crystal	symmetry	system	method	result
InGa3AlSb5	Cm	-	LDA	average volume per atom 29.3 Å³ per atom
alpha-carbon tetrafluoride	No. 15	-	DD-r2SCANH	calculated E_g (direct) 17.32 eV
Ni2Pd2Co	No. 107	-	PET-OMat-S (machine-learned potential)	bulk modulus B_0 176 GPa
Au4B4TeSSe6	No. 1	-	PET-OMAD-S (machine-learned potential)	G_VRH 30.66 GPa; modulus of elasticity (Hill average) 78.84 GPa; ν (Hill average) 0.286; v_L (polycrystal) 3.521 km/s; isotropic aggregate V_S 1.929 km/s; Debye temperature (elastic) 242.3 K
Al6CuCoPt4	No. 139	-	LDA	DOS near E_F (about ±0.4 eV) 0.356 states/eV per atom
Sr2Pt4SnGeSi2	P-4m2	at 4 GPa	PET-MAD-S 1.6 (machine-learned potential)	average volume per atom 19.1 Å³ per atom
LiPbCoH6	P3m1	-	GGA-PBEsol	average volume per atom 9.4 Å³ per atom
CdAg2GeS3Se	No. 8	-	SCAN	calculated E_g (direct) 0.653 eV